Calculated properties

KLaS2 in R-3m, (11-20) surface, film 6.4 angstroms in thickness | PBEsol | electron affinity 2.2 eV
BaYCuSe3 in P2_1/m, (010) surface, film 4.1 angstroms in thickness | HSE06 | electron affinity 2.6 eV
CdGaAsS in R3m, (11-20) surface, film 4.0 angstroms in thickness | LDA | electron affinity 3.6 eV
Hf3ZrS8 in R-3m, sheet, 2 monolayers | r2SCAN+D3(BJ) | electron affinity 5.3 eV
RbNaHg2Br6 in R-3, (11-20) surface, film 14.2 angstroms in thickness | r²SCAN (remark: doubtful: the cells may differ in a second way, such as a distortion that only some of them made, so their differences needn't come from the stated change) | electron affinity 4.2 eV
Mg2Al2S2Se3, neutral Se-site vacancy (3-fold site) in a sheet, 36-atom supercell | r²SCAN | electron affinity 4.4 eV
In4S2Se3Te in Pm, sheet, 2 monolayers | r2SCAN+D4 (remark: doubtful) | electron affinity 5.9 eV
Cs2ThI6 in P-3m1, (10-10) surface, film 7.2 angstroms in thickness | HSE06 | electron affinity 2.1 eV
Ti4SnTe8 in F-43m, (001) surface, 5.6 Å film | PBEsol | electron affinity 4.7 eV
AuCuSeS3 in P21/m, (001) surface, 7.6 Å film | PBEsol | electron affinity 4.4 eV
CaMgP2Se6 in R3, sheet, 4 monolayers | r2SCAN+D3(BJ) | electron affinity 4.0 eV
MgAg2GeS4 in I-4, (100) surface, film 14.1 angstroms in thickness | r2SCAN+rVV10 | electron affinity 4.7 eV
orthorhombic ZnSnN2 in Pna21, (100) surface, 8.8 Å film | LAK | electron affinity 4.8 eV
Ti2RuNiSb2 in I-42d, (110) surface, film 6.3 angstroms in thickness | TASK | electron affinity 3.6 eV
AlAsSiS, sheet | r2SCAN+D3(BJ)-ATM (remark: doubtful) | electron affinity 3.9 eV
InGaP2 in Cm, (010) surface, film 8.0 angstroms in thickness | r²SCAN | electron affinity 4.0 eV
Zn6S5Se in C2, (100) surface, film 5.7 angstroms in thickness | HSE12 | electron affinity 3.0 eV
SrPdF6 in R-3m, (11-20) surface, film 10.9 angstroms in thickness | TASK | electron affinity 6.6 eV
Fr2NaInF6 in Fm-3m, (110) surface, film 12.7 angstroms in thickness | PBEsol | electron affinity 2.8 eV
RbCrCl3 in C2/c, (110) surface, film 12.0 angstroms in thickness | vdW-DF2 (remark: not the ground state) | electron affinity 3.3 eV
LaVO4 in I4_1/a, (001) surface, film 14.8 angstroms in thickness | r2SCAN+D3(BJ)-ATM | electron affinity 3.7 eV
CdZnTe2 in Pmc2_1, (010) surface, film 7.7 angstroms in thickness | HSE06 | electron affinity 3.3 eV
RbSbF3Br in P-1, (010) surface, film 13.6 angstroms in thickness | r²SCAN | electron affinity 1.9 eV
GaAl4N5 in Immm, (001) surface, film 21.7 angstroms in thickness | LAK | electron affinity 3.0 eV
Hf3S3Se2Te, neutral S-on-Se antisite in a sheet, 36-atom supercell | HSEsol (remark: doubtful) | electron affinity 4.8 eV
LiTlCl4 in C2/m, sheet, 3 monolayers | r2SCAN+D3(BJ) | electron affinity 5.8 eV
CdZn4O5 in I-4, (100) surface, film 14.7 angstroms in thickness | PBEsol | electron affinity 5.3 eV
wurtzite CdSe in P63mc, (10-10) surface, 7.5 Å film | HSE06@PBE | electron affinity 4.2 eV; vs lab value: CdSe (P63mc): electron affinity = 4.95 eV (approximate value)
YWN3 in Ama2, (010) surface, film 14.5 angstroms in thickness | r²SCAN | electron affinity 3.1 eV
LaOBr, (101) film, ~14 Å thick | HSEsol | electron affinity 0.9 eV
delafossite ScCuO2 in R-3m, (11-20) surface, film 9.6 angstroms in thickness | HSE06 | electron affinity 1.4 eV
Bi3InSe6 in Cmc2_1, (110) surface, film 8.9 angstroms in thickness | r2SCAN+D3(BJ)-ATM | electron affinity 4.5 eV